Simulation summary

DFT (r2SCAN) run on trigonal TiMn2Co4Sb3 (space group P3m1, no. 156) finished: bulk modulus K = 150 GPa